Simulation summary

1. trigonal Ga4In2P5As [P3m1], Pb_{Ga} (site 2 of 4), 6.25% Pb substitution: LDA (remark: doubtful) net spin moment of the cell 0.435 μB, largest spin moment on one atom 0.070 μB
2. Li2PdBr6 [P-31m], sheet, 2 layers: vdW-DF2 cleavage energy 0.2 J/m²
3. intermetallic MoCo2, (001) surface slab, ~8 Å thick ({0001} of the parent hexagonal lattice): r²SCAN (remark: doubtful) work function 4.7 eV
4. La4Cu8Ge2Sb5P [I-42m]: HSE06 formation energy -0.7 eV per atom
5. monoclinic Al2Te2ClBr [Cm], neutral Va_{Cl}, 36-site supercell: GAM computed widest gap near the Fermi level 1.067 eV, computed gap between filled and empty levels 1.067 eV
6. rhombohedral cadmium(II) selenide [R3m], neutral Li_{i}, Se-rich limit, 24-atom supercell: r²SCAN+rVV10 (remark: doubtful: it includes the strain energy of another functional's geometry) formation energy -0.1 eV
7. tetragonal disilicon carbide [I-4m2]: PBEsol+SOC density of states within about 0.4 eV of the Fermi level 0.210 states/eV per atom
8. tetragonal Li5NaTe2F2 [I4/mmm]: PET-MAD-S 1.6 (machine-learned potential) transverse speed of sound in a polycrystal 2.928 km/s, elastic Debye temperature 383.2 K
9. trigonal strontium calcium copper phosphide SrCaCu2P2 [P-3m1]: r²SCAN+rVV10 (remark: doubtful: the average over energy may be far from the value at the Fermi level itself, and can even change the other way) density of states within about 0.4 eV of the Fermi level 0.143 states/eV per atom
10. InGaTe [P3m1], (11-20) surface, 6.2 Å film: PBEsol surface energy 0.3 J/m²
11. monoclinic CdPb4Se2Te3 [Cm], neutral Cd_{Pb} (site 4 of 4), supercell size: 30 atoms, reference: pure elements: PET-MAD-S 1.6 (machine-learned potential) formation energy 0.3 eV
12. rhombohedral cadmium zinc sulfide CdZn2S3 [R3m], neutral S_{i}, supercell size: 24 atoms, reference: pure elements: r²SCAN+D3(BJ)-ATM formation energy 1.8 eV
13. Mg2Y3Ag [P4/mmm], (110) surface, 7.8 Å film: HSE06 computed band gap 0.0 eV
14. orthorhombic tantalum niobium carbide TaNb3C2 [Pmn2_1], (100)-oriented surface, 7.7 Å slab: HSE06 density of states within about 0.2 eV of the Fermi level 0.431 states/eV per atom
15. Mg4GaSn [P4/mmm], (101) surface, 7.6 Å film: r²SCAN work function 3.8 eV
16. monoclinic RbSO2H [C2/m], neutral Va_{Rb} (10-fold site), 40-site supercell: r²SCAN mean outward shift of the defect site's first shell of neighbours 0.073 Å, largest shift of a host atom 0.314 Å
17. tetragonal platinum zinc silicide Pt7ZnSi2 [I4/mmm], (100)-oriented surface, 3.9 Å slab: r²SCAN surface energy 1.8 J/m²
18. hexagonal Ce2Li3C4O12F [P6_3/mmc]: HSE06 magnetic moment 0.1 μB per atom
19. triclinic V8Ti2GeSi5 [P1], neutral Va_{Ti}, 32-site supercell: r²SCAN+SOC density of states within about 0.4 eV of the Fermi level 0.722 states/eV per atom
20. YZnPS, sheet: r²SCAN+D3(BJ) electron affinity 5.0 eV
21. tetragonal platinum nickel germanide PtNi3Ge2 [P4mm], Ga_{Ge} (next to 5 Ni and 4 Pt), 1-in-8 replacement: GAM (remark: doubtful: it includes the strain energy of another functional's geometry) substitution energy -0.4 eV
22. tetragonal indium gallium aluminum antimonide In2GaAl2Sb5 [I-4m2]: HSE06 lattice constant a 4.462 Å, lattice constant c 31.58 Å, density 5.082 g/cm³, mean distance to the nearest neighbour 2.720 Å, shortest distance between two atoms 2.684 Å
23. tetragonal intermetallic NbW8 [I4/mmm], (100)-oriented surface, 9.5 Å slab: HSE06 (remark: doubtful: it includes the strain energy of another functional's geometry) surface energy 4.5 J/m²
24. Hg2SiTe4 [I-4], Cd substituting for Hg (site 2 of 2), 1 in 10: r²SCAN lattice constant a 6.141 Å, lattice constant c 12.27 Å, mean distance from the doped site to its 4 nearest neighbours 2.844 Å, change in volume per atom 0.071 %